DFT results

the reaction SiH2* → SiH* + H* on Mo(321) by r2SCAN+rVV10//rev-vdW-DF2 (remark: not checked against measurements) => reaction energy (each species adsorbed separately) -0.58 eV
NH2NH* dissociation into NH2* and NH* on Rh(111) by RPBE//rev-vdW-DF2 (remark: not checked against measurements) => reaction energy (each species adsorbed separately) -1.16 eV
bare Ru(0001), reaction RuO4 → RuO3* + O* at a full inhibitor layer of ethanethiol (bound by EtSH → C2H5S* + ½ H2; 6.3 per nm²), less one molecule per cell,, 1.57 nm² cell by r2SCAN+rVV10 (remark: not checked against measurements; the inhibitors move aside, over an unknown barrier) => reaction energy (from the separated reactants to the adsorbed products) -4.11 eV
methylated amorphous SiO2 as a model for SiOCH, with 2.8 Si–CH3 nm⁻² and 1.4 OH nm⁻², reaction Ru(chd)(CO)3 → Ru(chd)(CO)2* + CO (Ru(chd)(CO)3 = tricarbonyl(1,3-cyclohexadiene)ruthenium) at a full inhibitor layer of bis(dimethylamino)dimethylsilane (bound by SiMe2(NMe2)2 + H* → SiC4H12N* + C2H7N; 0.7 per nm²), 1.45 nm² cell by r2SCAN+rVV10 (remark: not checked against measurements; one patch of a glass that a learned potential made; the slab may have a lower form) => reaction energy (from the separated reactants to the separated products) 1.47 eV
reaction Ti(CH3CH(CH3)O)2* → Ti(CH3CH(CH3)O)* + CH3CH(CH3)O* on Si-terminated C49-TiSi2(021) (axes a < c < b) by rev-vdW-DF2 (remark: this method puts whole depositions too far uphill; the surface itself rearranges) => reaction energy (each species adsorbed separately) -0.22 eV
the reaction CH2CCCH2CHC* + O* → CH2CCCHCHC* + OH* on Ir(211) by RPBE//rev-vdW-DF2 (remark: not checked against measurements) => reaction energy (each species adsorbed separately) 0.22 eV
bare amorphous InGaZnO4, reaction H2 → H* + H* (dissociative adsorption), 1.16 nm² cell by rev-vdW-DF2//r2SCAN+rVV10 (remark: not checked against measurements; a product with both H on O may be much lower; one patch of a glass that a learned potential made) => reaction energy (from the separated reactants to the product) -0.49 eV
otherwise H-covered Si(110), reaction SnH3* → SnH* + H2(g) (elimination from an adsorbed fragment; the group's H leaves with one of its own H atoms) at two bonded surface atoms (Ge-SnH3 and Ge-H), 1.25 nm² cell by r2SCAN+rVV10 (remark: not checked against measurements; the surface rearranged as it relaxed) => reaction energy (to the separated products) 0.56 eV, reaction energy (to the adsorbed products, before desorption) 0.51 eV, desorption energy of the gaseous product 0.05 eV